According to MS2, Cd6S2SeTe3 (Cm, no. 8) (ε_biax = +2% in the (001) plane, all other strains zero) has a hole effective mass m_h* harmonically averaged over directions of 0.223 m₀, an elastic strain energy of 6.735 meV atom⁻¹ and a mean biaxial stress (tension positive) of 1.932 GPa.
According to rSCAN, SnGe2Br6 (C2/m, no. 12) (remark: doubtful) has a hole effective mass m_h* harmonically averaged over directions of 1.592 m₀.